| formula | symmetry | case | method | remark | result |
|---|---|---|---|---|---|
| (110)-oriented Ti$_4$Al$_5$ surface | I4/mmm, #139 | 6.1 Å film | PBEsol+DMFT | - | largest persistent d-electron local moment in the paramagnet 0.441 μB; maximum short-time (τ = 0) d-shell moment 1.738 μB; m*/m$_{band}$ 1.391 |
| Th$_3$P$_4$ | I-43d, #220 | Se dopant on a P site (SeP), 1 in 16 | HSE06 | doubtful: it includes the strain energy of another functional's geometry | substitutional energy -0.53 eV |
| Ti3MoCo2Si3 | Amm2 | (010) surface, 16.1 Å film | r2SCAN+rVV10 | - | E$_{surf}$ 3.01 J/m2 |
| MgScZr | P4/nmm, #129 | - | r2SCAN+rVV10 | - | density of states within about 0.2 eV of the Fermi energy 0.802 states/eV per atom |
| AcLaTl$_2$Te$_4$ | P2/m, #10 | - | PBEsol | - | hole effective mass (harmonic mean over directions) 0.246 m_0; G$_H$ 17.05 GPa; modulus of elasticity (Hill average) 43.36 GPa; Γ-point frequency of the computational cell's topmost phonon branch 128.5 1/cm; Hill-averaged Poisson ratio 0.272; longitudinal wave speed c$_L$ in a polycrystal 2.755 km s⁻¹ |
| (110)-oriented Hf$_2$NiC surface | Cmcm, #63 | 16.4 Å film | HISS | - | work function Φ 3.38 eV |
| Ta$_9$Ni$_2$S$_6$ | P-62m, #189 | Se dopant on a S site (SeS) (4-fold site), 16.7% Se | r2SCAN | - | a 10.15 Å; cell length c 3.396 Å; average distance from the impurity site to the 4 nearest atoms 2.582 Å; atomic volume change ΔΩ/Ω$_0$ 0.752 % |
| L12 MnPt3 | Pm-3m | Ru substituting for Pt, 1 in 24 | r2SCAN | doubtful | a 3.904 Å; average distance from the impurity site to the 12 nearest atoms 2.738 Å; atomic volume change ΔΩ/Ω$_0$ -0.263 % |
| Ta$_4$SiC$_2$ | Cmcm, #63 | neutral vacancy on the Ta sublattice (VTa) (4-fold site), 42-atom cell, from the pure elements | HSE06 | doubtful: it includes the strain energy of another functional's geometry | defect formation energy 4.00 eV |
| Ga$_7$SeN$_8$ | Cm, #8 | middle pair | MACE-MPA-0 (machine-learned potential) | - | pair interaction energy E$_{int}$ (negative values indicate attraction) -0.735 eV |
| (11-20)-oriented ScZrP$_2$ surface | R-3m, #166 | 9.2 Å film | HSE06 | - | computed bandgap 0.00 eV |
| Y3Cu2Zn4 | C2/m | - | PBEsol | without LO-TO splitting | top zone-centre optical mode 211 1/cm |
| (11-20)-oriented MgZn$_3$Te$_4$ surface | P3m1, #156 | 6.5 Å film | GAM | doubtful: it includes the strain energy of another functional's geometry | E$_{surf}$ 0.19 J/m2 |
| RhPtGe2 | Pmn21 | (100) surface, 9.1 Å film | HSE06 | doubtful: it includes the strain energy of another functional's geometry | E$_{surf}$ 1.73 J/m2 |
| VAl$_4$O$_7$ | Cmcm, #63 | Nb dopant on a vanadium site ($\mathrm{Nb_{V}}$), 1 in 4 | r2SCAN | - | a 12.81 Å; unit-cell parameter b 7.131 Å; cell length c 6.028 Å; average distance from the impurity site to the 5 nearest atoms 2.242 Å; atomic volume change ΔΩ/Ω$_0$ 0.637 % |
| KLi6BiO6 | R-3m | neutral Li vacancy, 28-atom cell, from the pure elements | SevenNet-0 (machine-learned potential) | - | defect formation energy 3.37 eV |
| Pt3Al | Pm-3m | Ge substituting for Al, 1 in 8 | optB88-vdW | - | substitutional energy 1.85 eV |
| (110)-oriented La$_3$Ag$_2$Zn surface | P4/mmm, #123 | 7.9 Å film | HSE06 | - | work function Φ 2.99 eV |
| NaBe4As3 | R-3m | neutral Be vacancy (4-fold site), 32-atom cell, from the pure elements | r2SCAN | doubtful | defect formation energy 0.37 eV |
| Mn3Fe | P63/mmc | (10-11) surface, 11.5 Å film | PBEsol | - | computed bandgap 0.00 eV |
| TiMoS4 | Cm | sheet, 2 layers | HSE06+D3(BJ) | - | computed bandgap 0.38 eV |
| (100)-oriented FeCuAl surface | P4/nmm, #129 | 5.8 Å film | SCAN+rVV10 | doubtful: it includes the strain energy of another functional's geometry | E$_{surf}$ 2.25 J/m2 |
| VSCl | C2/m, #12 | 2D form, 1 layer | r2SCAN+D3(BJ) | - | formation energy -1.40 eV/atom |
| YNiAl$_5$ | P4/mmm, #123 | - | HSE06 | - | elastic modulus C$_{33}$ 223.3 GPa; elastic modulus C$_{44}$ 56.63 GPa; Hill-averaged Poisson ratio 0.200 |
| TiRuAl$_5$ | P4/mmm, #123 | Au dopant on a Ru site (AuRu), 1 in 4 | r2SCAN | - | a 4.140 Å; cell length c 6.625 Å; average distance from the impurity site to the 8 nearest atoms 2.569 Å; atomic volume change ΔΩ/Ω$_0$ 1.268 % |
| (010)-oriented Al$_2$O$_3$ surface | C2/c, #15 | 8.6 Å film | HSE06 | - | valence band maximum below the vacuum level 8.19 eV |
| (110)-oriented Ag$_4$SnSb surface | P4/mmm, #123 | 10.5 Å film | HSE06 | doubtful: it includes the strain energy of another functional's geometry | E$_{surf}$ 0.27 J/m2 |
| (0001)-oriented Sc$_2$Te$_3$ surface | R-3c, #167 | 13.2 Å film | PBEsol | - | electron affinity χ 5.09 eV |
| geikielite (MgTiO3) | R-3 | Ag substituting for Ti, 1 in 8 | vdW-DF-cx | - | total magnetization of the cell 1 μB; largest single-site spin moment (m$_{max}$) 0.317 μB |
| (100)-oriented Zr$_2$Ti$_4$MoN$_7$ surface | C2/m, #12 | 9.6 Å film | HSE06 | - | density of states within about 0.2 eV of the Fermi energy 0.360 states/eV per atom |
| CaLaS$_2$ | P4/mmm, #123 | - | WC | - | density of states within about 0.2 eV of the Fermi energy 0.325 states/eV per atom; mean Fermi velocity ⟨v$_F$⟩ 7.067 10⁵ m/s |
| (100)-oriented Ag$_3$AsS$_4$ surface | I-42m, #121 | 8.4 Å film | HSE06 | - | valence band maximum below the vacuum level 6.48 eV |